* amorphous InGaZnO₄ with a low mass density of 4.75 g cm⁻³, O atom (neighbours Ga at 1.94 Å (which has 4 O), Zn at 2.00 Å (4 O), In at 2.17 Å (5 O), In at 2.25 Å (5 O); 1.8 Å from the defect) at an O vacancy (charge +2; the missing O was bonded to 2 In and 1 Ga; nearest metals Ga at 1.7 Å, In at 2.5 Å, In at 2.7 Å, Zn at 3.1 Å and In at 3.4 Å), 1 eV broadening, energy scale calibrated to ZnO's measured peak: r2SCAN with a full core hole (remark: such values missed their lab check; a learned potential made the glass) X-ray absorption onset E_onset at the O K edge (0.25 Mb criterion) 532.10 eV, centroid energy of the O K-edge absorption spectrum between 528 and 548 eV 538.56 eV, X-ray absorption peak energy Ep (O K edge, 1st of 3 peaks) 533.9 eV, hν at the 2nd of 3 O K-edge absorption maxima 537.8 eV, energy position of peak 3 of 3 in the O K-edge absorption spectrum 546.6 eV